DFT results

tetragonal CH3LaO7S (P43)
functional: r²SCAN+rVV10
C16: 1.8 GPa

monoclinic CuAlTeS (Cc)
functional: r²SCAN
average QTAIM atomic volume of Cu: 15.4 Å^3
average QTAIM atomic volume of Al: 6.7 Å^3
average QTAIM atomic volume of Te: 39.2 Å^3
average QTAIM atomic volume of S: 28.5 Å^3

trigonal NaZnInCl6 (P-31c)
functional: r²SCAN+rVV10
effective mass of electrons in the (001) plane: 0.58 m_0
electron effective mass along c: 0.68 m_0

Ba3GeS5 (Pnma)
functional: r²SCAN+rVV10 shifted to the HSE06 gap
index of refraction for a-polarized light (589 nm): 2.35
refractive index along the b axis at 589 nm: 2.33
n (E ∥ c, λ = 589 nm): 2.30